## trigonal AlB2P3 (space group P3m1)
DD-RSH-CAM results
theoretical band gap: 0.96 eV

## triclinic In2AlGaSe4 (space group P1), +1.6% biaxial strain in the (001) plane
DFT (LDA) results
theoretical band gap: 0.52 eV